Calculated properties

Y₄RuIr₂ [No. 166], neutral Irᵢ defect, relative to the pure elements, supercell of 28 atoms by OFR2 (remark: doubtful: it includes the strain energy of another functional's geometry) → formation energy -1.04 eV
K₂AlH₅ [No. 123], neutral V_H defect (1-fold site), relative to the pure elements, supercell of 32 atoms by DFT (PBEsol) → formation energy 1.31 eV
NbTi3O8 [Cm], neutral O vacancy (site 6 of 8), 36-atom cell, from the pure elements by DFT (PBEsol) → formation energy 5.28 eV
Y₃CoAl₃Si₂ [No. 157], neutral Co_Si defect, relative to the pure elements, supercell of 27 atoms by mBEEF (remark: doubtful: it includes the strain energy of another functional's geometry) → formation energy 1.61 eV
Cd₄HgZn₃Se₈ [No. 8], neutral V_Cd defect (site 4 of 4), relative to the pure elements, supercell of 32 atoms by DFT (PBEsol) → formation energy 2.87 eV
ScHf₃Al₈ [No. 156], neutral Sc_Hf defect (next to 12 Al, 3 Hf and 1 Sc), relative to the pure elements, supercell of 36 atoms by hybrid DFT (HSE06) (remark: doubtful: it includes the strain energy of another functional's geometry) → formation energy 0.08 eV
Ba₃LaTi₄O₁₂ [No. 123], neutral V_O defect (site 1 of 3), relative to the pure elements, supercell of 40 atoms by DFT (PBEsol) → formation energy 5.74 eV
Cd5HgS3Se3 [P3m1], neutral Cd-on-Hg antisite, 48-atom cell, from the pure elements by r²SCAN+D4+SOC (remark: doubtful: it includes the strain energy of another functional's geometry) → formation energy -0.98 eV